{"formula": "clean germanium (111) surface with a 2×2 array of adatoms", "case": "neutral Te atom on Ge's site, 1.66 nm² cell", "xc": "RPBE//r2SCAN+rVV10", "remark": "r2SCAN+rVV10 missed its lab check; includes a rearrangement of the surface", "E_seg (layer 6 → adatom site), negative if favorable [eV]": -2.28, "E_seg, 6th atomic layer → surface-layer site below an adatom, negative if favorable [eV]": -1.92, "ΔE_seg(6→1, 3-fold site), negative = favourable [eV]": -2.01, "E_seg (layer 6 → layer 2), negative if favorable [eV]": -1.38, "6th-to-3rd-layer segregation energy, negative when segregation is favoured [eV]": -0.75}
{"formula": "clean germanium (111) surface with a 2×2 array of adatoms", "case": "neutral Sb atom on Ge's site, 1.66 nm² cell", "xc": "RPBE//r2SCAN+rVV10", "remark": "r2SCAN+rVV10 missed its lab check", "E_seg (layer 6 → adatom site), negative if favorable [eV]": -0.99, "E_seg, 6th atomic layer → surface-layer site below an adatom, negative if favorable [eV]": -0.81, "ΔE_seg(6→1, 3-fold site), negative = favourable [eV]": -0.97, "6th-to-3rd-layer segregation energy, negative when segregation is favoured [eV]": -0.29}